First-principles data

1. BH₃ on the bare tungsten (110) surface, coverage 0.88 per nm², intact: RPBE shortest bond from adsorbate B to surface W 2.29 Å
2. Ir(cyclo[CCHCHCHCH])(cod)* dissociation on Ir(111) (yielding Ir(cod)* + cyclo[CCHCHCHCH]*), cod: 1,5-cyclooctadiene: harmonic transition-state theory on r²SCAN+rVV10//rev-vdW-DF2 (remark: the same calculation in rev-vdW-DF2 missed its lab check on barriers; the saddle has no imaginary mode on a rigid slab) log10 of the forward rate constant in s⁻¹ (200 °C) 6.4, log10 of the forward rate constant in s⁻¹ (300 °C) 7.7, log10 of the forward rate constant in s⁻¹ (400 °C) 8.5, log10 of the backward rate constant in s⁻¹ (300 °C, per site at unit coverages) 11.2
3. gas-phase ion-pair formation e⁻ + Ta(O)H(OiPr)2 → TaO(OiPr)2⁺ + H⁻ + e⁻: PBE0-D3(BJ)//ωB97X-D3(BJ) (remark: not checked against measurements) thermochemical threshold energy at 0 K 9.74 eV
4. Mo(110) + (2×1)-O(3-fold hollow) at θ = 1/2, reaction RuO4 → RuO3* + O*, 1.12 nm² cell, gas at 10 Pa: transition-state theory on optB88-vdW//r²SCAN+rVV10 (remark: r2SCAN+rVV10 missed its lab check on sticking probabilities; a higher saddle may lie on the way; other bonds change too) log10 of the reverse rate constant in s⁻¹ (250 °C) 12.0
5. overlayer of SiF on Si-terminated Mo₅Si₃(110), 1.01 nm² cell: r²SCAN+rVV10//rev-vdW-DF2 (remark: not checked against measurements) mean formation energy per adsorbate (1.0 per nm², against HF(g), SiH4(g) and H2(g)) -1.69 eV, mean formation energy per adsorbate (4.0 per nm², against HF(g), SiH4(g) and H2(g)) -1.60 eV, mean formation energy per adsorbate (8.0 per nm², against HF(g), SiH4(g) and H2(g)) -1.53 eV, mean formation energy per adsorbate (9.9 per nm², against HF(g), SiH4(g) and H2(g)) -1.45 eV, mean formation energy per adsorbate (11.9 per nm², against HF(g), SiH4(g) and H2(g)) -1.26 eV
6. surface reaction O₃_ads → O₂_ads + O_ads on Rh(111) with 6.0 × 10¹⁴ cm⁻² of preadsorbed Cl, 1.01 nm² cell: optB88-vdW//rev-vdW-DF2 (remark: not checked against measurements; an adsorbed state may be short-lived; it may split as it lands) reaction energy (each species adsorbed separately) -2.08 eV
7. bare m-ZrO₂(1̄11) surface, ordered monolayer of the sulfonic acid C8H18O3S (R-SO3H → RSO3* + H*, R = octyl, H* on a surface anion), 2.25 molecules per nm², 1 per cell: rev-vdW-DF2 (remark: this kind of calculation missed its lab check; such changes were mostly too negative) change in work function on coating (the step in the vacuum level, with no band bending) -1.12 eV
8. GeO₂ in the amorphous state, reaction Ge-O + HF → Ge-F + H-O of one molecule with one Ge-O bond, at one 1.77 Å bond picked for a low product, with the attacked Ge bonded to 4 O, and the leaving O to 2 Ge at an angle of 114° to the bond: r²SCAN+rVV10 (remark: a learned potential made the glass) zero-point correction to the energy of the molecule beside the bond before it reacts (relative to the free gas and the empty glass) 0.05 eV, zero-point correction to the transition-state energy (relative to the free gas and the empty glass) 0.01 eV, zero-point correction to the reaction energy (from the free gas and the empty glass) 0.11 eV